* NaLa2RuO6 [P2_1/c], Re_Ru, substitution level 1/4: r2SCANh (remark: not the ground state) computed occupied-unoccupied gap 0.843 eV, total spin magnetic moment of the cell 7 Bohr magnetons, largest on-site spin moment 1.825 Bohr magnetons
* AuHS [Aem2], neutral S_Au, supercell size: 48 atoms: r2SCAN+D3(BJ) computed occupied-unoccupied gap 0.000 eV